Calculated properties

At the r²SCAN level, Nb dopant replacing Si at the Frank partial bounding an intrinsic stacking fault in cubic Si (space group Fd3̄m, cubic) (Burgers vector 1/3⟨111⟩, line along ⟨110⟩, fault plane (111), core structure: 5/7 ring, with every atom fourfold, one defect per 15.4 Å of line) (remark: this method missed its lab check) shows a defect–dislocation binding energy at E_F = E_V + 0.15 eV, positive for attraction of 2.23 eV and a defect–dislocation binding energy at E_F = E_V + 0.54 eV, positive for attraction of 2.13 eV.
According to HSE06 on r²SCAN geometries, S substituting for As at the Ga core of the Lomer edge dislocation in cubic GaAs (space group F4̄3m, cubic) (Burgers vector 1/2⟨110⟩, line along ⟨110⟩, glide plane (001), core structure: 5/7 ring, one defect per 16.0 Å of line) (remark: the same calculation in r2SCAN missed its lab check in Si; includes the potential of a charged line, which depends on the cell; the crystal between the cell's cores is strongly sheared) has a segregation energy to the dislocation for charge state +1, sign chosen so that positive means attraction of 1.10 eV.
At the dielectric-dependent r²SCAN hybrid on r²SCAN geometries level, the V_Si defect at the pure-edge Lomer dislocation with Si core in cubic SiC (space group F4̄3m, cubic) (Burgers vector 1/2⟨110⟩, line along ⟨110⟩, glide plane (001), core structure: 5/7 ring, one defect per 12.3 Å of line) (remark: the same calculation in r2SCAN missed its lab check in Si; the crystal between the cell's cores is strongly sheared; a neighbour fills the vacancy at the core or in the bulk) shows a defect–dislocation binding energy at midgap E_F, q = +1 at the core and q = +2 in the bulk, positive for attraction of 3.22 eV.
At the r²SCAN on PBEsol geometries level, C interstitial at the 1/2⟨111⟩ edge dislocation in cubic W (space group Im3̄m, cubic) (Burgers vector 1/2⟨111⟩, line along ⟨112⟩, glide plane (110), one defect per 7.7 Å of line) (remark: this method missed its lab check) shows a segregation energy to the dislocation, sign chosen so that positive means attraction of 2.18 eV.